optB88-vdW run on HfSc3N4 (Cmmm, orthorhombic), -1% strain applied along the [001] axis finished: density of states N(E) averaged over approximately EF ± 0.2 eV = 0.146 states/eV per atom
r2SCAN run on ReV (P2_1/m, monoclinic) finished: density of states N(E) averaged over approximately EF ± 0.2 eV = 0.528 states/eV per atom, average vF = 5.582 10⁵ m/s
LDA run on V5Se2 (I4/mmm, tetragonal), applied [100]–[001] shear of +4.5% finished: density of states N(E) averaged over approximately EF ± 0.2 eV = 0.945 states/eV per atom
r2SCAN run on VAgLiF6 (P312, trigonal), at the lattice parameters of NaLiVF6 finished: density of states N(E) averaged over approximately EF ± 0.2 eV = 0.665 states/eV per atom, spin polarization P close to the Fermi level = 100 %, largest atomic spin magnetic moment = 1.159 μ_B
PBEsol run on RhGa2 (Fm-3m) finished: density of states N(E) averaged over approximately EF ± 0.2 eV = 0.479 states/eV per atom, average vF = 8.342 10⁵ m/s, Hill shear modulus = 23.86 GPa, Young's modulus (Voigt–Reuss–Hill average) = 67.58 GPa, elastic stiffness constant C11 = 157.6 GPa, elastic stiffness constant C12 = 123.0 GPa
r2SCAN run on MoTi2SiGe5 (C2, monoclinic) finished: density of states N(E) averaged over approximately EF ± 0.2 eV = 0.298 states/eV per atom
r2SCAN+SOC run on PtNiMo2 (Pmm2, orthorhombic), under 6 GPa pressure finished: density of states N(E) averaged over approximately EF ± 0.2 eV = 0.751 states/eV per atom, average vF = 3.447 10⁵ m/s
PBEsol run on Ag2Nb (Immm, orthorhombic), at the lattice parameters of NbPd2 finished: density of states N(E) averaged over approximately EF ± 0.2 eV = 0.596 states/eV per atom, average vF = 3.929 10⁵ m/s, Hill shear modulus = 67.12 GPa, Young's modulus (Voigt–Reuss–Hill average) = 184.3 GPa, Hill-averaged Poisson ratio = 0.373, longitudinal wave speed cL in a polycrystal = 5.431 km s⁻¹
rSCAN run on La2AuZnSi2 (P-6m2) finished: density of states N(E) averaged over approximately EF ± 0.2 eV = 0.736 states/eV per atom
LDA run on CoMo4Nb (F-43m, cubic), at the lattice parameters of NbFe4Co finished: density of states N(E) averaged over approximately EF ± 0.2 eV = 0.965 states/eV per atom
GAM run on YBaAs (I4/mmm, tetragonal) finished: density of states N(E) averaged over approximately EF ± 0.2 eV = 1.348 states/eV per atom
MS2 run on AlB2-type MoB2 finished: density of states N(E) averaged over approximately EF ± 0.2 eV = 0.511 states/eV per atom, average vF = 6.274 10⁵ m/s
PBEsol run on AuPd3 (Cmmm), at 6 GPa finished: density of states N(E) averaged over approximately EF ± 0.2 eV = 1.447 states/eV per atom, average vF = 2.854 10⁵ m/s
HSE06 run on Ru2Si3 (P-3m1, trigonal) finished: density of states N(E) averaged over approximately EF ± 0.2 eV = 0.401 states/eV per atom
vdW-DF3-opt2 run on Ga2Ti3 (P4/mbm, tetragonal) finished: density of states N(E) averaged over approximately EF ± 0.2 eV = 1.290 states/eV per atom
PBEsol run on SnIn7Ba2 (P-4m2, tetragonal), under 1 GPa pressure (remark: doubtful) finished: density of states N(E) averaged over approximately EF ± 0.2 eV = 0.278 states/eV per atom
SCAN run on V4C2SnPb (P-6m2, hexagonal) (remark: doubtful: the average over energy may be far from the value at the Fermi level itself, and can even change the other way) finished: density of states N(E) averaged over approximately EF ± 0.2 eV = 0.574 states/eV per atom
PBEsol run on TiWAl6 (C2/m), -0.5% uniaxial strain along [100] finished: density of states N(E) averaged over approximately EF ± 0.2 eV = 0.236 states/eV per atom, energy difference ΔE with respect to the unstrained lattice = 0.308 meV/atom, axial stress under uniaxial loading (tensile positive) = -1.258 GPa
r2SCAN run on In3AuCa (I4mm, tetragonal) finished: density of states N(E) averaged over approximately EF ± 0.2 eV = 0.312 states/eV per atom
optB88-vdW run on VMnFe4 (F-43m) (remark: doubtful) finished: density of states N(E) averaged over approximately EF ± 0.2 eV = 0.882 states/eV per atom, spin polarization P close to the Fermi level = -19.91 %, largest atomic spin magnetic moment = 3.548 μ_B
rev-vdW-DF2 run on cubic ZrCuF6 finished: density of states N(E) averaged over approximately EF ± 0.2 eV = 0.513 states/eV per atom, spin polarization P close to the Fermi level = -100 %, largest atomic spin magnetic moment = 0.779 μ_B, ΔE relative to P-3 = -68.98 meV/atom
r2SCAN run on AlB3NP3 (Pm) finished: density of states N(E) averaged over approximately EF ± 0.2 eV = 0.063 states/eV per atom
LDA run on Ga2Ni4YLa (P-6m2, hexagonal), ε_biax = +2.4% in the (0001) plane finished: density of states N(E) averaged over approximately EF ± 0.2 eV = 0.590 states/eV per atom, energy difference ΔE with respect to the unstrained lattice = 12.83 meV/atom, half-trace of the in-plane stress tensor (compression negative) = 5.323 GPa
PBEsol run on CoPt7 (Fm-3m, cubic), at the lattice parameters of Ru7Co finished: density of states N(E) averaged over approximately EF ± 0.2 eV = 1.269 states/eV per atom, spin polarization P close to the Fermi level = -22.73 %, largest atomic spin magnetic moment = 1.935 μ_B